Simulation summary

crystal, space group, case, method, remark, result
adsorbed cyclo[C(CH(CH3)2)CH(O)CHC(CH2)CHCH] on the Ru(0001) surface, -, -, rev-vdW-DF2, this method missed its lab check, "E_form (ref. CH4(g), H2O(g), H2(g)) 6.65 eV"
Mo, "Im-3m, cubic", "Mo self-interstitial, Mo-Mo split interstitial at an Mo site, axis close to ⟨22-1⟩", DFT-PBEsol, not checked against measurements, formation energy E_f 7.62 eV
interstitial H in amorphous InGaZnO4 of low density (4.75 g/cm³), -, "mean over 3 sites with 1 Ga + 1 Zn around the site, Fermi level at the conduction band minimum, against ½H2", DFT-HSE06, a learned potential made the glass; not checked against measurements, defect formation energy ΔEf(q = -1) with q = -1 limited to hydride geometries 0.52 eV